Benchmark for VI3 (R-3)

### Formation energy
| source | value | notes |
|---|---|---|
| experiment | -67 kcal/mol, or -0.726 eV/atom | formation enthalpy, BiI3 type, 298 K |
| experiment | -280.33 kJ/mol, or -0.72636 eV/atom | formation enthalpy, hexagonal, 298 K |
| r2SCAN | -0.707 eV/atom | calculated |

### Density
| source | value | notes |
|---|---|---|
| experiment | 5.21 g/cm³ | rhombohedral |
| r2SCAN | 4.77 g/cm³ | calculated |